Simulation summary

Within r²SCAN+U, 3R-CuCrO2 (calculated at 600 K) is found to have a frequency below which heat is carried (50%) of 130 cm-1 and a frequency below which heat is carried (90%) of 276 cm-1.
double perovskite NiMnIn2O6 (calculated at 300 K) was studied in r²SCAN+U, where its frequency below which heat is carried (50%) equals 63 cm-1 and its frequency below which heat is carried (90%) equals 247 cm-1.
Within r²SCAN+rVV10, K5CuSb2 [R-3m] (calculated at 300 K) is found to have a frequency below which heat is carried (50%) of 31 cm-1 and a frequency below which heat is carried (90%) of 80 cm-1.
Ca2Pt3O8 [R-3m] (at 600 K) was studied in DFT (r2SCAN), where its frequency below which heat is carried (50%) equals 67 cm-1 and its frequency below which heat is carried (90%) equals 172 cm-1.
FeOCl [Pmmn] (at 600 K) was studied in r²SCAN+U+rVV10, where its frequency below which heat is carried (50%) equals 58 cm-1 and its frequency below which heat is carried (90%) equals 285 cm-1.
CoSbAsO6 [P-31c] (calculated at 300 K) was studied in r²SCAN+U, where its frequency below which heat is carried (50%) equals 81 cm-1 and its frequency below which heat is carried (90%) equals 226 cm-1.
Within DFT (r2SCAN), BiCdO3 [R3] (at 300 K) is found to have a frequency below which heat is carried (50%) of 37 cm-1 and a frequency below which heat is carried (90%) of 113 cm-1.
CoSc2IrO8 [Cmmm] (calculated at 300 K) was studied in r²SCAN+U, where its frequency below which heat is carried (50%) equals 80 cm-1 and its frequency below which heat is carried (90%) equals 235 cm-1.
LuBiO4 [C2/c] (calculated at 600 K) was studied in DFT (r2SCAN), where its frequency below which heat is carried (50%) equals 61 cm-1 and its frequency below which heat is carried (90%) equals 324 cm-1.
Within r²SCAN+U, MnF2 [Pa-3] (calculated at 300 K) is found to have a frequency below which heat is carried (50%) of 84 cm-1 and a frequency below which heat is carried (90%) of 200 cm-1.
Within DFT (r2SCAN), AlCr5S8 [F-43m] (calculated at 600 K) is found to have a frequency below which heat is carried (50%) of 58 cm-1 and a frequency below which heat is carried (90%) of 145 cm-1.
BaSr2S3 [Immm] (calculated at 300 K) was studied in r²SCAN+rVV10, where its frequency below which heat is carried (50%) equals 50 cm-1 and its frequency below which heat is carried (90%) equals 124 cm-1.
Within r²SCAN+rVV10, RhSiTe3 [R-3] (at 600 K) is found to have a frequency below which heat is carried (50%) of 41 cm-1 and a frequency below which heat is carried (90%) of 79 cm-1.
Within DFT (r2SCAN), RbPd2O3 [R-3m] (calculated at 600 K) is found to have a frequency below which heat is carried (50%) of 106 cm-1 and a frequency below which heat is carried (90%) of 277 cm-1.
Within DFT (r2SCAN), paralstonite Ba0.5Ca0.5CO3 (calculated at 300 K) is found to have a frequency below which heat is carried (50%) of 49 cm-1 and a frequency below which heat is carried (90%) of 135 cm-1.
CuAu-I Ga0.5Al0.5As (calculated at 300 K) was studied in DFT (r2SCAN), where its frequency below which heat is carried (50%) equals 61 cm-1 and its frequency below which heat is carried (90%) equals 119 cm-1.